Computed values

Task: estimate the HSE06 result for Zn2AsI [I-42d].
Answer: computed minimum direct band gap 2.24 eV

Q: What does r2SCAN give for A15 W3Si?
A: The ρ_calc is 16.22 g/cc, the energy above the convex hull of competing phases is 64 meV/atom, the atomisation energy per atom is 7.20 eV atom⁻¹ and the density of states at the Fermi energy is 0.38 per eV per atom.
Experiment gives it a density of 16.2 g/cm³ (X-ray).

Task: estimate the the bands' velocities (r2SCAN, with PBEsol's spin-orbit correction) result for Sr3Au4Ge4 [Immm].
Answer: plasma frequency (r2SCAN, with any SOC correction) 3.69 eV

Task: estimate the r2SCAN+rVV10 result for copper tungsten selenide [I-42m].
Answer: ΔHf -0.37 eV atom⁻¹